First-principles data

r2SCAN + one-dimensional multiphonon theory with HSE06 coupling gives C on Si's site next to Ge on Si's site in α-quartz SiO2 (P3221) (net spin 1 μB at charge -1 and 0 μB at charge -2) (remark: one charge is never the lowest (negative U); the same atoms are lower as another defect; the repulsion is overstated; such values missed their lab check badly, and real capture can be far faster) a direct nonradiative multiphonon electron capture cross section at room temperature, initial charge state -1 of 2.3e-19 cm².

HSE06 ΔSCF on r2SCAN+rVV10 geometries predicts that a surface F atom (bonded to 3 Hf; 3.6 Å below the adsorbate-free surface's top heavy atom; one of 2 alike) beside intact adsorbed AlMe3 on fluorinated (1̄11) facet of m-HfO₂ (θ_F = 18.3 nm⁻²) (0.76 nm⁻² coverage) (remark: its lab check passed, but had no case like this; the surface is metastable, as it has a lower form; partly dissociated, with a bond stretched by over 18%; at best metastable, as a reacted form is lower; a bond of the surface opens) has a F 1s binding energy (referenced to the vacuum level of the adsorbate-free surface, calibrated to one measured line) of 692.81 eV.